Calculated properties

| crystal | system | method | remark | thermodynamic transition level ε(+2/+1) relative to the Si valence band maximum [eV] | thermodynamic transition level ε(+2/0) relative to the Si valence band maximum [eV] |
|---|---|---|---|---|---|
| an O vacancy near the interface of SiO2 on Si(111) | 1.0 Å into the amorphous SiO2 from interface 2, at a site bonded to 2 Si | r2SCAN | one site in one model; one charge is only metastable; not converged with the cell's size; the same calculation in HSE06 missed its lab check | -0.30 | -1.35 |